Calculated properties

Ru (P6_3/mmc), ordered alloy with tantalum at a site fraction x = 1/16 on the ruthenium sublattice, Ru15Ta (P-6m2), uncharged cell, stretched in the [0001] direction with all other strains free to relax by RPBE -> true tensile stress at 11.2% strain 35.8 GPa, true tensile stress at 12.5% strain 35.1 GPa, true tensile stress at 15% strain 34.3 GPa
aqueous cleavage of the Si-N bond of Si(OPO(OH)2)(OH)2-NHSiH3 (a cluster model of nitride in phosphoric acid) by H3PO4 with H3O⁺, associative reaction path, 1 M etchant as a preformed complex, 3 added explicit waters by ωB97M-V/SMD//B3LYP-D4 (remark: this method missed its lab check) -> complexation free energy at 25 °C (reactant complex minus separated reactants) -0.8 kJ mol⁻¹, Gibbs energy of activation for TS1 measured from the separated reactants (Si-O formation and H transfer, 25 °C) 13.6 kJ mol⁻¹, Gibbs energy of the addition intermediate at 25 °C measured from the isolated reactants -17.6 kJ mol⁻¹, Gibbs free energy change ΔG on going from the separated reactants to the second TS (Si–N scission) at 25 °C 11.0 kJ mol⁻¹, free energy of the product complex with respect to the isolated reactants at 25 °C -69.8 kJ mol⁻¹
wurtzite GaN (P63mc), Ge on Ga's site next to Li on Ga's site, charge -1, atom: Ge with 4 N at 1.82 to 1.90 Å, part of the defect by PBEsol ΔSCF on r2SCAN geometries (remark: such values missed their lab check) -> Ge 2p XPS chemical shift vs. Ge on the Ga site (q = +1) -0.95 eV
a C vacancy near the interface of SiO2 on the polar faces of 4H-SiC, 3.1 Å into the 4H-SiC from interface 2, the C face, (000-1), of 4H-SiC against SiO2, at a site bonded to 4 Si by r²SCAN (remark: one site in one model; involves a charge that breaks a bond of the interface's own; the same calculation in HSE06 missed its lab check) -> E(-1/-2) − E_V in terms of the 4H-SiC valence band edge 2.45 eV
clean TiC(100) surface, ordered monolayer of the phosphonic acid C6H7O3P (R-PO(OH)2 → RPO3H* + ½ H2, R = phenyl), grafting density 3.06 molecules/nm², 2 per simulation cell by BEEF-vdW on rev-vdW-DF2 geometries (remark: this kind of calculation missed its lab check; such changes were mostly too negative) -> overlayer-induced change in work function ΔW -0.25 eV
amorphous Ga-Zn oxide (Ga:Zn = 1:1), O atom (of a hydroxyl; neighbours Ga at 1.86 Å (which has 4 O), Zn at 1.95 Å (4 O); H at 0.973 Å; 0.97 Å from the defect) at interstitial H (charge +1; as a hydroxyl; nearest metals Ga at 2.4 Å, Zn at 2.6 Å, Zn at 2.9 Å, Ga at 3.2 Å and Zn at 3.2 Å) by HSE06 ΔSCF on r2SCAN geometries (remark: a learned potential made the glass; includes a lasting rearrangement of the glass; without the cell's charged background, about 0.2 eV higher per unit of positive charge) -> O 1s core-level shift (CLS) from the mean O binding energy in the pristine film 1.83 eV
wurtzite AlN (P63mc), C on N's site next to Ga on Al's site, charge 0, spin 1/2, about C1 symmetry, nucleus: Ga with 1 C at 1.93 Å and 3 N at 1.95 to 1.96 Å, part of the defect, 1.93 Å from the atom with the most spin by HSE (remark: the isotropic part lacks core polarization) -> A_iso(⁶⁹Ga) -101 MHz, b(⁶⁹Ga) (axial hf term, A∥ = a + 2b) 2.06 MHz
Ti2CN (I4_1/amd), gold diffusion via vacancies, ordered alloy, substitutional on the Ti site, paired with a Ti vacancy by r²SCAN (remark: not checked against measurements; activation energies built on it missed their lab check) -> E_m along [010] 3.10 eV, upper bound on the migration barrier for three-dimensional diffusion 3.34 eV, E_saddle,max (solute hops) − E_min (solute–vacancy pair) 1.65 eV
MgO (Fm-3m), Pb on Mg's site, charge +2 by HSE06 (partly with r2SCAN force constants) + T-matrix (remark: not checked against measurements; the defect's scattering is probably a little low; a charged defect's resonance can depend on the cell's size) -> lowest resonant phonon-scattering frequency, sharp or broad, from the scattering phase shifts 3.7 THz
HfO2/SiO2 on s-Si0.75Ge0.25(001) (pseudomorphic to Si), Si atom (bonded to 2 O at 1.61 to 1.89 Å, 1 S at 2.06 Å and 1 Si at 2.35 Å; bonded to the added S; at the Si0.75Ge0.25/SiO2 interface at the channel's upper face) at a Si dangling bond (backed by one Ge, one O and one Si) with added S (charge +1; at the Si0.75Ge0.25/SiO2 interface at the channel's upper face) in a stack by HSE06 ΔSCF (remark: atoms' shifts narrowly missed their lab check; one small model of the interface; the alloy is an ordered stand-in; the defect has rebonded away from its first site; the frozen core made Si's shifts 12% too large in test molecules) -> Si 2p core-level shift relative to the same atom in the defect-free structure 1.98 eV
ZrSiO4 (I41/amd), Al on Si's site next to P on Si's site, charge +1, spin 1/2, about Cs symmetry, nucleus: O with 1 Si at 1.63 Å and 2 Zr at 2.12 to 2.31 Å, 2.79 Å from the atom with the most spin, mean of 2 alike by HSE -> spin-up minus spin-down p occupation in the atom's PAW sphere 0.028 electrons
H-passivated Si(100)-(2×1), each dimer atom bonded to one H, reaction Si-H* + CoCp(CO)2 → Si-Co(CO)2* + CpH (ligand exchange on a hydrogen-ended surface), lateral cell area of 1.18 nm² by r2SCAN+rVV10 (remark: the saddle covers only part of the step) -> zero-point vibrational energy (ZPVE) correction to the barrier height, measured from the adsorbed state -0.06 eV, ΔE_ZPE of the TS with respect to the separated reactants -0.05 eV
baddeleyite-type HfO2, Pd(Hf) defect, charge +1, spin 1/2, about C1 symmetry, nucleus: Hf with 7 O at 2.03 to 2.33 Å, 2.33 Å from the atom with the most spin by DD-PBE0 on HSE06 geometries -> net spin within the atom's Voronoi cell -0.009 electrons
PtAl2 (Fm-3m), gallium diffusion via vacancies, replacing aluminum, with an aluminum-site vacancy as its partner by optB86b-vdW on r2SCAN geometries (remark: the same calculation in r2SCAN missed its lab check) -> activation energy for diffusion with a frozen-in vacancy concentration 0.87 eV
Ta/Pt(111) (single adatom, 1.5% biaxial compression) by GGA-PBEsol (remark: the same calculation in r2SCAN+rVV10 missed its lab check on metal adatoms) -> E_ad, free-atom reference (negative for exothermic adsorption) -8.498 eV
amorphous In-Zn-O with In:Zn = 1:1, In atom (bonded to 5 O; 2.84 Å from the defect) at interstitial H (charge +1; as a hydroxyl; nearest metals In at 2.6 Å, In at 2.7 Å, In at 2.7 Å, In at 2.8 Å and In at 2.9 Å) by r²SCAN (remark: such values missed their lab check, which had only other elements; a learned potential made the glass) -> ¹¹⁵In quadrupolar coupling constant C_Q -239 MHz, electric field gradient asymmetry parameter 0.80